Compound; Symmetry; System; Method; Remark; Result
Cd₂SnS₂Te; P3m1; -; TASK; doubtful: the gap is so narrow that the bands may be crossed or inverted; computed minimum direct energy gap 1.634 eV
Ga3Al3P4Sb2; P3m1; on the lattice of Ga3Al3P4As2; HSE06; -; "computed minimum direct energy gap 0.857 eV; G_Hill 45.08 GPa; aggregate Young's modulus Y (VRH) 118.1 GPa; elastic stiffness constant C11 171.1 GPa; elastic stiffness constant C12 70.41 GPa; elastic stiffness constant C13 64.05 GPa"
Cd3Be3SSe5; Cm; -; HSE06; -; computed minimum direct energy gap 2.548 eV
KAuSe; P4/nmm; -; CAM-B3LYP; -; computed minimum direct energy gap 3.027 eV